Within r²SCAN, substitutional Y in carbon (No. 227) (net charge +1 e) (remark: rough, as its electronic state depends on the k-points; its structure depends on the supercell's size) is found to have a distance from Y to C (the nearest C) of 1.91 Å, a distance from Y to C (the 2nd to 3rd nearest C) of 1.99 Å and a distance from Y to C (the 4th nearest C) of 2.01 Å.